Q: What does BEEF-vdW give for BaAuGe (P2_13)?
A: The N(E) within ~0.4 eV of EF is 0.493 states/eV per atom.

Q: What does r2SCAN+rVV10 give for a neutral Ba self-interstitial (Ba_i) in Ba3Cr2S6 (R-3c) (44-atom cell, chemical potentials of the pure elements) (remark: not the ground state; doubtful: it includes the strain energy of another functional's geometry)?
A: The energy of formation is -0.2 eV.